Computed values

HgMg2Se3 [Cc] / r²SCAN+rVV10 and r²SCAN (remark: signs depend on the cell's orientation) / d11: 4.8 pC/N / d12: -4.7 pC/N / d13: -0.1 pC/N / d15: 7.4 pC/N / d24: 8.9 pC/N / d26: -8.4 pC/N